Calculated properties

1. (10$\bar{1}$0) Y$_{3}$PdZn$_{3}$Si$_{2}$ surface [P$\bar{6}$2m], 17.6 Å thick: DFT (PBEsol) WF 3.05 eV
2. Sc$_{5}$IrZn$_{4}$ [P4/mmm], manganese incorporated on the scandium sublattice (Mn$_{\mathrm{Sc}}$) (site 1 of 3), 1/20 substitution: DFT (PBEsol) (remark: doubtful) total spin magnetic moment of the cell 3.243 μ_B
3. (100) NbWMo$_{2}$ surface [Immm], 11.1 Å thick: HSE06 hybrid DFT density of electronic states g(E) within roughly 0.2 eV on either side of the Fermi level 0.607 states/eV per atom
4. (010) CdZn$_{3}$S$_{3}$Se surface [Cm], 7.8 Å thick: DFT (PBEsol) surface energy γ 0.40 J/m^2
5. Sc$_{6}$InGa [P4/mmm]: r2SCAN+SOC density of electronic states g(E) within roughly 0.4 eV on either side of the Fermi level 1.359 states/eV per atom
6. Ta3W2Mo2 [P-1], (100) surface, 8.1 Å film: HSE06 hybrid DFT (remark: doubtful: it includes the strain energy of another functional's geometry) surface energy γ 3.38 J/m^2
7. Mg$_{3}$Te$_{2}$Se [Immm]: DFT (PBEsol) V/N 23.9 Å3/atom
8. Ga$_{7}$AlP$_{4}$As$_{4}$ [P3m1], germanium incorporated on the arsenic sublattice (Ge$_{\mathrm{As}}$) (site 4 of 4), 1/12 substitution: r2SCAN meta-GGA ΔE$_{sub}$ 1.46 eV
9. Mg$_{3}$Cd$_{5}$Te$_{8}$ [Pm]: DSH calculated maximum gap around the Fermi energy 2.336 eV, calculated highest occupied to lowest unoccupied eigenvalue gap 2.336 eV
10. Zr$_{2}$TiO$_{6}$ [P4$_{2}$/mnm]: SevenNet-l3i5+D3(BJ) (machine-learned potential) ΔE$_{f}$ -3.23 eV/atom
11. BaRh2GeP, (100) film, about 8 Å thick, with Co for the outermost Rh: HISS calculated E$_{gap}$ 0.00 eV
12. Ni2MoGe3 [Pmc21]: HSE03 density of electronic states g(E) within roughly 0.4 eV on either side of the Fermi level 0.226 states/eV per atom
13. (010) Rb$_{2}$P$_{2}$MnS$_{6}$ surface [P2$_{1}$/c], 6.1 Å thick: HSE06 hybrid DFT largest atomic spin magnetic moment 4.585 μ_B
14. MgNi$_{4}$O$_{8}$ [R$\bar{3}$m]: DFT (PBEsol) (remark: not the ground state; doubtful: the moment doesn't fit the electron count, so bands are partly filled on this k-mesh) largest atomic spin magnetic moment 1.467 μ_B
15. BaIrPtO$_{6}$ [P312]: SevenNet-0 (machine-learned potential) lowest zone-centre optic mode frequency (negative when imaginary) 83.38 cm^-1
16. NaTl$_{2}$MnCl$_{6}$ [I4/m], neutral native thallium interstitial (Tl$_{\mathrm{i}}$), 30-atom supercell, elemental reference states: DFT (PBEsol) defect formation energy 0.15 eV
17. Mn$_{2}$GeI$_{6}$, neutral manganese monovacancy (V$_{\mathrm{Mn}}$) in a sheet, simulation box of 36 atoms: r2SCAN+rVV10 (remark: not the ground state) total spin magnetic moment of the cell 33 μ_B, largest atomic spin magnetic moment 4.621 μ_B
18. YTlSSe [P6$_{3}$mc], phosphorus incorporated on the sulfur sublattice (P$_{\mathrm{S}}$), 1/8 substitution: HSE06 hybrid DFT (remark: doubtful: the run may have ended in a false, metastable or unconverged electronic or spin state) calculated maximum gap around the Fermi energy 1.646 eV, calculated highest occupied to lowest unoccupied eigenvalue gap 0.000 eV, total spin magnetic moment of the cell 0.500 μ_B, largest atomic spin magnetic moment 0.126 μ_B
19. Ti$_{5}$Ru$_{4}$Rh [P4/mmm]: DFT (PBEsol) density of electronic states g(E) within roughly 0.2 eV on either side of the Fermi level 0.400 states/eV per atom, arithmetic mean of the Voigt and Reuss shear moduli 104.4 GPa, Young's modulus E in the Hill approximation 272.1 GPa, C$_{11}$ 402.9 GPa, C$_{12}$ 146.3 GPa, C$_{13}$ 140.0 GPa
20. (11$\bar{2}$0) Mg$_{2}$Cd$_{3}$SeTe$_{4}$ surface [R3m], 4.5 Å thick: HSE12 ionization potential 6.35 eV
21. zircon-type ScVO$_{4}$: MACE-MPA-0 (machine-learned potential) C$_{11}$ 225.4 GPa, C$_{12}$ 95.81 GPa, C$_{13}$ 105.0 GPa, C$_{33}$ 277.4 GPa, C$_{44}$ -10.10 GPa
22. (010) FePt$_{3}$Cu$_{2}$ surface [Cmmm], 11.7 Å thick: HSE06 hybrid DFT density of electronic states g(E) within roughly 0.2 eV on either side of the Fermi level 0.301 states/eV per atom, near-E$_{F}$ spin polarization 3.11 %, largest atomic spin magnetic moment 3.819 μ_B
23. Cu$_{2}$ZnO$_{4}$ [C2/c], neutral zinc antisite on the copper site (Zn$_{\mathrm{Cu}}$), 28-atom supercell, elemental reference states: PET-OMat-S (machine-learned potential) defect formation energy -0.28 eV
24. (001) Lu$_{2}$Te$_{3}$ surface [Fddd], 12.6 Å thick: HISS+SOC ionization potential 5.39 eV
25. GdP$_{5}$ [P2$_{1}$/m]: DFT (PBEsol) net magnetization 1.16 μ_B/atom
26. Bi$_{2}$CuO$_{4}$ [I4/mmm], indium incorporated on the copper sublattice (In$_{\mathrm{Cu}}$), 1/5 substitution: HSE06 hybrid DFT density of electronic states g(E) within roughly 0.4 eV on either side of the Fermi level 0.064 states/eV per atom
27. (110) NiCuZnAl surface [P4mm], 8.2 Å thick: HISS density of electronic states g(E) within roughly 0.2 eV on either side of the Fermi level 0.278 states/eV per atom
28. CuGeAsS [R3m]: HSE06 hybrid DFT density of electronic states g(E) within roughly 0.4 eV on either side of the Fermi level 0.020 states/eV per atom
29. Ca2Co2CuO5 [Amm2]: r2SCAN meta-GGA ΔE$_{f}$ -1.83 eV/atom
30. HgZn4S3Se2 [Imm2], neutral Zn vacancy (site 4 of 4), 30-atom cell, from the pure elements: PET-OMat-S (machine-learned potential) defect formation energy 3.44 eV
31. LaNiGe [P4/nmm], (100) surface, 10.5 Å film: r2SCAN meta-GGA WF 2.76 eV
32. ZrIr$_{4}$Sn$_{6}$, (001)-oriented slab, with a thickness of about 10 Å, orientation given in the ordered crystal's own axes: DFT (PBEsol) unit-cell edge length a 6.897 Å, ⟨d$_{NN}$⟩ 2.638 Å, vertical height h between the lowest and highest atoms 9.269 Å